Task: estimate the RPBE on rescaled r2SCAN geometries result for S bound to a monovacancy in ruthenium (P63/mmc, no. 194) (vacancies in thermal equilibrium, H2S and H2 partial pressures of 1 bar each, neglecting compound formation) (remark: not checked against measurements).
Answer: base-10 logarithm of the solid solubility of sulfur at 100 °C in atoms per matrix atom -30.5, base-10 logarithm of the solid solubility of sulfur at 400 °C in atoms per matrix atom -17.4 and base-10 logarithm of the solid solubility of sulfur at 800 °C in atoms per matrix atom -11.2